With PET-OMat-S (machine-learned potential), we obtain for the (11-20) surface of HfZrAsP [P-6m2] (7.4 Å film) a surface energy γ of 1.56 J m-2.
Calculations on the monoclinic La3 N1 O1 S2(100) surface [C2/m, #12] (7.8 Å film) with r2SCAN meta-GGA yield a surface energy γ of 1.31 J m-2.
Calculations on the rhombohedral Al4 Co3(10-11) surface [R-3m, #166] (10.2 Å film) with GGA-PBEsol yield a surface energy γ of 2.32 J m-2.
With r2SCAN+SOC, we obtain for the tetragonal B2 Ir1 La2 N2 Rh1(001) surface [P-4m2, #115] (15.0 Å film) (remark: doubtful: it includes the strain energy of another functional's geometry) a surface energy γ of 1.03 J m-2.
With r2SCAN+D3(BJ), we obtain for the (11-20) surface of Cd4ZnSe5 [R3m] (8.5 Å film) (remark: doubtful: it includes the strain energy of another functional's geometry) a surface energy γ of 0.45 J m-2.
Calculations on the tetragonal Ru1 Ta2(001) surface [I4/mmm, #139] (4.8 Å film) with vdW-DF2 (remark: doubtful: it includes the strain energy of another functional's geometry) yield a surface energy γ of 3.14 J m-2.
Calculations on the triclinic Fr1 Sn1 Te3(001) surface [P-1, #2] (7.1 Å film) with r2SCAN meta-GGA yield a surface energy γ of 0.22 J m-2.
Calculations on the trigonal Sn1 Te2(10-11) surface [P-3m1, #164] (9.3 Å film) with optB86b-vdW yield a surface energy γ of 0.56 J m-2.
With r2SCAN meta-GGA, we obtain for the rhombohedral ordered Cd0.2Hg0.8Se0.4Te0.6(11-20) surface [R3m, #160] (9.0 Å film) a surface energy γ of 0.15 J m-2.
Calculations on the trigonal Co1 Ir1(10-10) surface [P-3m1, #164] (9.2 Å film) with r2SCAN meta-GGA (remark: doubtful: it includes the strain energy of another functional's geometry) yield a surface energy γ of 2.32 J m-2.
Calculations on the tetragonal Al2 La1 Y1(110) surface [P4/mmm, #123] (5.2 Å film) with GGA-PBEsol yield a surface energy γ of 1.06 J m-2.
With r2SCAN meta-GGA, we obtain for the perovskite NaOsO3(100) surface (5.4 Å film) a surface energy γ of 1.18 J m-2.
With r2SCAN meta-GGA, we obtain for the tetragonal B1 Mg3 N3(110) surface [P4/mmm, #123] (4.4 Å film) a surface energy γ of 0.85 J m-2.
With N12, we obtain for the tetragonal Al4 Ni5 Zr1(110) surface [P4/mmm, #123] (8.2 Å film) (remark: doubtful: it includes the strain energy of another functional's geometry) a surface energy γ of 1.91 J m-2.
With PET-OMat-S (machine-learned potential), we obtain for the monoclinic As1 Na1 S2(001) surface [C2/c, #15] (11.0 Å film) a surface energy γ of 0.10 J m-2.
With r2SCAN+SOC, we obtain for the (001) surface of SrCaInN [Cmcm] (7.4 Å film) (remark: doubtful: it includes the strain energy of another functional's geometry) a surface energy γ of 0.67 J m-2.
With r2SCAN+SOC, we obtain for the tetragonal Au2 Nb3(110) surface [I4/mmm, #139] (7.2 Å film) (remark: doubtful: it includes the strain energy of another functional's geometry) a surface energy γ of 1.86 J m-2.
With GGA-PBEsol, we obtain for the cubic Co1 Ge1 Sn1(110) surface [F-43m, #216] (18.7 Å film) a surface energy γ of 1.11 J m-2.
With GGA-PBEsol, we obtain for the trigonal ordered Cd0.5Hg0.5S0.25Se0.75(11-20) surface [P3m1, #156] (10.7 Å film) a surface energy γ of 0.24 J m-2.
With GGA-PBEsol, we obtain for the (100) surface of KGdPdO3 [C2/m] (6.3 Å film) a surface energy γ of 0.69 J m-2.
Calculations on the cubic Ca2 Pd1 Pt1(110) surface [Fm-3m, #225] (4.9 Å film) with GGA-PBEsol yield a surface energy γ of 0.80 J m-2.
With HSE06 hybrid DFT, we obtain for the monoclinic In2 Zn4 Zr3(010) surface [C2/m, #12] (8.8 Å film) (remark: doubtful: it includes the strain energy of another functional's geometry) a surface energy γ of 1.49 J m-2.
With r2SCAN+rVV10, we obtain for the (001) surface of Ca2SiO4 [C2/c] (11.9 Å film) (remark: doubtful: it includes the strain energy of another functional's geometry) a surface energy γ of 0.92 J m-2.
Calculations on the hexagonal Au1 C2 Sb1 Ti4(11-20) surface [P-6m2, #187] (4.7 Å film) with HSE06 hybrid DFT (remark: doubtful: it includes the strain energy of another functional's geometry) yield a surface energy γ of 1.97 J m-2.